Simulation summary

Sc3InN4 (space group R-3m), +0.8% uniaxial strain along [0001] by WC => calculated Eg^dir 1.567 eV
B2InO6Sc (space group R-3), +2.4% uniaxial strain along [1-100] by PBEsol => strain-induced change in total energy 4.006 meV atom⁻¹, uniaxial normal stress (compression negative) 5.448 GPa
wurtzite aluminum arsenide (space group P6_3mc), on the lattice of GaAs by PBEsol => wavenumber of the lowest-lying optical phonon at the Brillouin zone centre (negative if imaginary) 67.29 1/cm
S6SnSr2Zr (space group P-3m1) by SevenNet-0 (machine-learned potential) => volume per atom 25.4 A^3/atom